DFT results

baddeleyite (ZrO₂), interstitial hydrogen atom next to an oxygen monovacancy, charge -1, on the O site with 4 Zr at 2.15 to 2.27 Å, atom: Zr with 1 H at 1.99 Å and 6 O at 2.09 to 2.29 Å, 2.0 Å from the defect / r2SCAN / ground-state Bader charge of Zr 2.34 e / Bader charge difference Δq of Zr (defective minus pristine crystal) -0.32 e
HfZrO4 (Pc), Pt on Hf's site, polar orthorhombic phase, Hf and Zr in alternate (001) planes, charge -2, atom: Zr with 7 O at 2.04 to 2.33 Å and 1 Pt at 2.86 Å, 2.9 Å from the defect / r2SCAN / ground-state Bader charge of Zr 2.63 e / Bader charge difference Δq of Zr (defective minus pristine crystal) -0.04 e
metal–insulator–metal stack of o-Hf₀.₅Zr₀.₅O₂ with W(001) as both electrodes, Zr atom (bonded to 5 O at 2.11 to 2.31 Å and 1 W at 3.58 Å; 2.1 Å into the orthorhombic Hf0.5Zr0.5O2 from the electrode's outer plane that the polarization points away from) in a stack / r2SCAN (remark: one small model of the interface) / ground-state Bader charge of Zr 2.35 e / number of extra electrons on the core-ionised atom in bands within approximately 1 eV of the Fermi level 0.87
Al (Fm-3m), cleavage fracture on a (111) plane decorated with Zr_Al substitutional defects, Γ_Zr = 3.63 nm⁻² (1 per 4 primitive 2D cells), cell charge q = 0, cut between atomic planes spaced by 2.30 Å, post-cleavage state with Zr on the geometry-optimized surface / r2SCAN / Bader charge on Zr 0.85 e / nearest Zr–Al separation 2.819 Å / z(Zr) − z(topmost host atom) -0.27 Å
one Zr atom on unsupported monolayer h-BN with one missing N atom, adatom site after deposition from below / r2SCAN+rVV10 / Bader charge on the Zr atom 0.93 e / site-projected moment of Zr (Hirshfeld scheme) 0.68 Bohr magnetons / spin moment of the whole cell (N↑ − N↓) 1 Bohr magnetons / closest Zr–B distance 2.28 Å
AlN (P63mc), Zr on Al's site at the prismatic stacking fault on (11-20), with a shift of 1/2[1-101], charge +1 / r2SCAN / QTAIM charge of Zr in the site adjacent to the fault plane 2.31 e / shortest interatomic distance from Zr at the site adjacent to the fault plane (closest site) 2.042 Å / net atomic charge of Zr from Bader analysis, far from the fault 2.31 e / d_NN(Zr) far from the fault 2.037 Å
α-quartz SiO2 (P3221), Zr on Si's site next to interstitial H, charge +1, atom: Zr with 4 O at 1.91 to 2.13 Å, part of the defect / r2SCAN / ground-state Bader charge of Zr 2.63 e
GaSb (F-43m), Ga-site Zr at the (111) ISF, in the q = +1 charge state / r2SCAN / QTAIM charge of Zr in the site adjacent to the fault plane 1.55 e / shortest interatomic distance from Zr at the site adjacent to the fault plane (closest site) 2.81 Å / net atomic charge of Zr from Bader analysis, far from the fault 1.55 e / d_NN(Zr) far from the fault 2.807 Å
bixbyite In₂O₃ (Ia-3), zirconium atom occupying an indium lattice site next to a nitrogen atom occupying an oxygen lattice site, charge 0, on the In site with 6 O at 2.13 to 2.23 Å, atom: Zr with 1 N at 2.07 Å and 5 O at 2.09 to 2.24 Å, part of the defect / r2SCAN / ground-state Bader charge of Zr 2.57 e
one zirconium atom on an unsupported, defect-free monolayer of 1H-MoS₂, adsorbed state, relaxed / r2SCAN+rVV10 / Bader charge on the Zr atom 1.61 e / site-projected moment of Zr (Hirshfeld scheme) 0.00 Bohr magnetons / spin moment of the whole cell (N↑ − N↓) 0 Bohr magnetons / closest Zr–S distance 2.30 Å / closest Zr–Mo distance 3.28 Å
NH₂- and NH-covered beta-phase Si₃N₄(0001) (6.0 and 6.0 per nm², respectively), Zr atom (in C6H18N3Zr; bonded to 3 N, and to 2 N of the surface) of the adsorbed product of the step N-H* + Zr(NMe2)4 → N-Zr(NMe2)3* + HNMe2, surface coverage 0.67 nm⁻² / r2SCAN on r2SCAN+rVV10 geometries (remark: the product may have lower forms) / ground-state Bader charge of Zr 2.40 e / final-state Bader charge of Zr, including the core-hole charge 2.31 e / number of electrons gained by the adsorbate on core-hole formation from Bader analysis, which overestimates the charge transfer 0.36
O-covered Ir(111) (0.25 ML, fcc sites, 2×2), Zr atom (bonded to 4 N, and to O and Ir of the surface) of intact adsorbed Zr(NMe2)4, surface coverage 0.98 nm⁻² / r2SCAN on r2SCAN+rVV10 geometries / ground-state Bader charge of Zr 2.34 e / final-state Bader charge of Zr, including the core-hole charge 2.15 e / number of electrons gained by the adsorbate on core-hole formation from Bader analysis, which overestimates the charge transfer 0.87
single interstitial Zr atom in a-WN, relaxation started from the biggest holes in the network, averaged over sites / r2SCAN (remark: a learned potential made the glass) / q_Bader(Zr) at the lowest-barrier saddle point 2.13 e / Bader volume of Zr at the transition state of the easiest hop 11.8 Å3 / m_Zr at the transition state (TS) of the lowest-barrier hop 0.0 Bohr magnetons / first-neighbor distance of Zr at the saddle of the hop with the lowest activation energy 2.11 Å
Cu (Fm-3m), Zr on Cu's site at the top of the slip by 1/6[11-2] on (111) / r2SCAN / QTAIM charge of Zr in the site adjacent to the fault plane 1.52 e / shortest interatomic distance from Zr at the site adjacent to the fault plane (closest site) 2.594 Å / net atomic charge of Zr from Bader analysis, far from the fault 1.51 e / d_NN(Zr) far from the fault 2.618 Å / defect relaxation volume away from the fault, in the bulk-like region 11.9 Å3
Ru (P6₃/mmc), Zr substituting for Ru at the I1 intrinsic stacking fault on (0001) / r2SCAN / QTAIM charge of Zr in the site adjacent to the fault plane 1.58 e / shortest interatomic distance from Zr at the site adjacent to the fault plane (closest site) 2.731 Å / net atomic charge of Zr from Bader analysis, far from the fault 1.57 e / d_NN(Zr) far from the fault 2.707 Å / defect relaxation volume away from the fault, in the bulk-like region 6.8 Å3
Zr single atom + V_S(top) in free-standing 1H-WS₂ monolayer, landing site when arriving from above / r2SCAN+rVV10 / Bader charge on the Zr atom 1.33 e / site-projected moment of Zr (Hirshfeld scheme) 0.00 Bohr magnetons / spin moment of the whole cell (N↑ − N↓) 0 Bohr magnetons / closest Zr–W distance 2.74 Å